First-principles data

When the $\mathrm{Sn_{In}}$ defect (12-fold site) in Ag$_{7}$Cu$_{2}$In$_{3}$ (Pm) (on 1 of 9 sublattice sites) is calculated with LDA (remark: doubtful: it includes the strain energy of another functional's geometry), the substitution energy E$_{sub}$ is 0.10 eV.
When As substituting for Te (next to 3 Cd and 1 Hg) in MgCdHg3Te5 (Cm) (1 in 15) is calculated with optB88-vdW (remark: doubtful: it includes the strain energy of another functional's geometry), the substitution energy E$_{sub}$ is 1.13 eV.
When the $\mathrm{Ta_{Zr}}$ defect in Zr$_{2}$Pd$_{9}$Zn (P4/mmm) (on 1 of 4 sublattice sites) is calculated with r2SCAN+SOC (remark: doubtful: it includes the strain energy of another functional's geometry), the substitution energy E$_{sub}$ is 1.24 eV.
We ran r2SCAN+rVV10 on the $\mathrm{Sb_{Si}}$ defect in orthorhombic ZnSiN$_{2}$ (Pna2$_{1}$) (on 1 of 8 sublattice sites) and found that its substitution energy E$_{sub}$ is 6.56 eV.
When the $\mathrm{Se_{Te}}$ defect (site 5 of 6) in Mg$_{2}$Cd$_{5}$STe$_{6}$ (Cm) (on 1 of 12 sublattice sites) is calculated with r2SCAN, the substitution energy E$_{sub}$ is -0.45 eV.
When the $\mathrm{Sb_{As}}$ defect in Ga$_{3}$AlP$_{2}$As$_{2}$ (Amm2) (on 1 of 8 sublattice sites) is calculated with rev-vdW-DF2 (remark: doubtful: it includes the strain energy of another functional's geometry), the substitution energy E$_{sub}$ is 0.82 eV.
When S substituting for N in TaN (I41md) (1 in 18) is calculated with PBEsol, the substitution energy E$_{sub}$ is 2.86 eV.
We ran PET-OMat-S (machine-learned potential) on the $\mathrm{Se_{Sb}}$ defect in InGa$_{4}$As$_{4}$Sb (Imm2) (on 1 of 5 sublattice sites) and found that its substitution energy E$_{sub}$ is -0.75 eV.
When the $\mathrm{Cl_{S}}$ defect (site 1 of 6) in TaMoS$_{3}$Te (Pm) (on 1 of 12 sublattice sites) is calculated with optB88-vdW, the substitution energy E$_{sub}$ is 0.62 eV.
We ran vdW-DF2 on the $\mathrm{Si_{C}}$ defect (next to 3 Ta and 3 Zr) in Zr$_{2}$Ta$_{2}$WC$_{5}$ (C2/m) (on 1 of 15 sublattice sites) (remark: doubtful: it includes the strain energy of another functional's geometry) and found that its substitution energy E$_{sub}$ is 3.31 eV.
We ran r2SCAN-L on Na substituting for Sr in SrCa7 (Fm-3m) (1 in 4) (remark: doubtful: it includes the strain energy of another functional's geometry) and found that its substitution energy E$_{sub}$ is 0.15 eV.
We ran LDA on C substituting for O (next to 1 Cu) in Sr2CuO3 (Immm) (1 in 15) (remark: doubtful: it includes the strain energy of another functional's geometry) and found that its substitution energy E$_{sub}$ is 8.47 eV.
We ran rVV10 on the $\mathrm{Zn_{In}}$ defect in SrInP (P3m1) (on 1 of 9 sublattice sites) (remark: doubtful: it includes the strain energy of another functional's geometry) and found that its substitution energy E$_{sub}$ is 0.46 eV.
When S substituting for P in La2Pd5P2 (P4/mmm) (1 in 8) is calculated with HSE06, the substitution energy E$_{sub}$ is 0.54 eV.
When the $\mathrm{Li_{Pd}}$ defect in PdTl$_{2}$ (I4/mcm) (on 1 of 8 sublattice sites) is calculated with BEEF-vdW (remark: doubtful: it includes the strain energy of another functional's geometry), the substitution energy E$_{sub}$ is -0.13 eV.
We ran mBEEF on the $\mathrm{Te_{S}}$ defect (site 2 of 3) in PdNb$_{2}$S$_{6}$ (C2/m) (on 1 of 18 sublattice sites) (remark: doubtful: it includes the strain energy of another functional's geometry) and found that its substitution energy E$_{sub}$ is 0.67 eV.